Simulation summary

| Crystal | Symmetry | System | Functional | Remark | Result |
|---|---|---|---|---|---|
| aluminium chloride | C2/m, monoclinic | +2.4% (001) biaxial strain, out-of-plane dimension fixed | PBE+D3(BJ) | - | hole mass (harmonic mean over directions) 1.712 m_e; energy relative to the unstrained cell 7.358 meV/atom; mean in-plane stress, positive in tension 2.087 GPa |
| alpha-quartz silicon dioxide | - | - | LDA | doubtful | hole mass (harmonic mean over directions) 3.131 m_e |